Computed values

Compound & Symmetry & Case & Theory & DFT-PBEsol per-axis ⟨u²⟩^(1/2) of Ba at T = 298 K [Å] \\
\hline
barium bismuth oxide Ba$_4$Bi$_2$O & I4mm & element: Ba & PBEsol, harmonic & 0.125 \\